{"formula": "La4Pt3Au", "sg": "Pmm2", "case": "neutral Pt-on-La antisite (next to 7 Pt), 32-atom cell", "xc": "r²SCAN", "D(E) averaged from about 0.4 eV below to about 0.4 eV above E_F [states/eV per atom]": 0.687}
{"formula": "CaY2Au3", "sg": "P4/mmm", "case": "Ni substituting for Au (14-fold site), 1 in 12", "xc": "HSE", "D(E) averaged from about 0.4 eV below to about 0.4 eV above E_F [states/eV per atom]": 0.491}
{"formula": "Zr3IrN", "sg": "Cmcm", "xc": "GGA-PBEsol", "D(E) averaged from about 0.4 eV below to about 0.4 eV above E_F [states/eV per atom]": 0.621}
{"formula": "B1 NbC", "case": "point defect Cr_Nb, 1 out of 16", "xc": "GGA-PBEsol", "D(E) averaged from about 0.4 eV below to about 0.4 eV above E_F [states/eV per atom]": 0.404, "spin polarisation of the electronic states near the Fermi level [%]": 5.89, "highest spin moment of any atom [μ_B]": 1.401}